LaY (P-6m2) by PBE => ΔHf 0.0 eV per atom
V3W2Si3 (P6_3/mcm) by r2SCAN => magnetic moment per atom 0.0 μB per atom
La3Zr2N6 (I4/mmm) by r2SCAN (remark: the magnetic order is undecided) => magnetic moment per atom 0.1 μB per atom
ZnMo3S4 (P1) by HSE06 => computed band-gap energy 1.6 eV
Ta6AsSe (P2_1/m) by r2SCAN => magnetic moment per atom 0.0 μB per atom
CdSb2O4 (P2_1/m) by r2SCAN+D4 => ρ 6.18 g cm⁻³, energy above the lowest-energy combination of other phases 15 meV/atom
GaAlSe2 (P-3m1) by HSE06+D3 => atomic volume 24 Å^3/atom
BeCN2 (Pmc21) by r2SCAN+rVV10 => ρ 2.06 g cm⁻³, cohesive energy per atom 5.90 eV per atom